First-principles data

Ba$_{2}$P (space group R-3m, no. 166) / r2SCAN / phonon-limited resistivity at 300 K: 17.9 μΩ cm
Zr6N (space group R-3) / PBEsol / phonon-limited resistivity at 300 K: 72.6 μΩ cm
YAl2Si2 (space group P-3m1) / PBEsol / phonon-limited resistivity at 300 K: 14.3 μΩ cm
YPt$_{2}$B (space group P6$_{2}$22, no. 180) / r2SCAN / phonon-limited resistivity at 300 K: 69.0 μΩ cm
Ti2SiAs3 (space group P-4m2) / PBEsol / phonon-limited resistivity at 300 K: 31.5 μΩ cm
BaMgSn (space group P4/nmm, no. 129) / PBEsol / phonon-limited resistivity at 300 K: 64.7 μΩ cm
PdCuSn2 (space group P-3m1) / PBEsol / phonon-limited resistivity at 300 K: 8.5 μΩ cm
MgAg$_{2}$Cd (space group Fm-3m, no. 225) / r2SCAN / phonon-limited resistivity at 300 K: 4.5 μΩ cm
TlCoTe2 (space group P-3m1) / r2SCAN / phonon-limited resistivity at 300 K: 50.7 μΩ cm
HfAl$_{2}$ (space group Cmmm, no. 65) / r2SCAN / phonon-limited resistivity at 300 K: 14.9 μΩ cm
Sr$_{4}$InGe$_{3}$ (space group Pmm2, no. 25) / r2SCAN / phonon-limited resistivity at 300 K: 45.9 μΩ cm
Sc$_{2}$Rh$_{3}$Zn (space group P-3m1, no. 164) / r2SCAN / phonon-limited resistivity at 300 K: 6.2 μΩ cm
NbW (space group Imma) / PBEsol / phonon-limited resistivity at 300 K: 5.0 μΩ cm
LaRu2As2 (space group I4/mmm) / PBEsol / phonon-limited resistivity at 300 K: 57.5 μΩ cm
NiAs-type titanium monoarsenide / r2SCAN / phonon-limited resistivity at 300 K: 33.2 μΩ cm
Sr$_{3}$CaPt$_{2}$ (space group P-4m2, no. 115) / PBEsol / phonon-limited resistivity at 300 K: 18.6 μΩ cm